a shorted capacitor of polar (Pca21) Hf0.5Zr0.5O2 (001) between W(110) electrodes, 8 cation planes thick, ordered alloy, bcc W strained to fit the film, abrupt single-domain model, polarization counted from cubic fluorite, polarized from bottom to top, with one added H atom between cation planes 3 and 4 from the bottom, one per 79 Å², neutral cell, planes counted from the interface that the polarization points away from
functional: r2SCAN+rVV10
remark: not checked against measurements
defect-induced band shift relative to the Fermi level in cation plane 7: -0.12 eV
defect-induced band shift relative to the Fermi level in cation plane 8: 0.00 eV

TiN/Al₀.₆₇Sc₀.₃₃N/TiN stack in short circuit ((0001)-oriented wurtzite film, Ti-terminated (111) electrodes), 8 cation planes thick, ordered alloy with zigzag chains of the rarer cation, rock-salt TiN strained to fit the film, abrupt single-domain model, polarized from bottom to top, with one added H atom in the bottom electrode, one per 55 Å², neutral cell, planes counted from the interface that the polarization points away from
functional: r2SCAN+rVV10
remark: not checked against measurements; the electrode is strained by up to 5.6%
defect-induced band shift relative to the Fermi level in cation plane 7: 0.01 eV
defect-induced band shift relative to the Fermi level in cation plane 8: 0.01 eV

wurtzite AlN(0001) thin-film capacitor with its top and bottom W(110) electrodes shorted together, 8 cation planes thick, bcc W strained to fit the film, abrupt single-domain model, polarized from bottom to top, with one N vacancy in the layer of cation plane 4 from the bottom, one per 42 Å², neutral cell, planes counted from the interface that the polarization points away from
functional: r2SCAN+rVV10
remark: not checked against measurements
defect-induced band shift relative to the Fermi level in cation plane 7: -0.49 eV
defect-induced band shift relative to the Fermi level in cation plane 8: -0.14 eV

shorted FeCAP made of (001)-oriented Pca21 Hf₀.₅Zr₀.₅O₂ and Ag(111) electrodes, 8 cation planes thick, ordered alloy, fcc Ag strained to fit the film, abrupt single-domain model, polarization counted from cubic fluorite, polarized from bottom to top, with one O moved from the film's outermost layer into the electrode at the top interface, one per 79 Å², neutral cell, planes counted from the interface that the polarization points away from
functional: r2SCAN+rVV10
remark: not checked against measurements
defect-induced band shift relative to the Fermi level in cation plane 7: -0.19 eV
defect-induced band shift relative to the Fermi level in cation plane 8: -0.14 eV